Calculated properties

HSE06 ΔSCF gives a Si atom (bonded to 3 O at 1.62 Å and 1 Si at 2.44 Å; 1.1 Å from the defect's centre; 2.3 Å into the amorphous SiO2 from the interface) at an O vacancy (charge 0; 1.4 Å into the amorphous SiO2 from the interface) in a stack of SiO2/Si(001) (model 2) (remark: atoms' shifts narrowly missed their lab check; one small model of the interface; the frozen core made Si's shifts 12% too large in test molecules) a Si 2p BE shift vs. the same atom without the defect of -0.88 eV.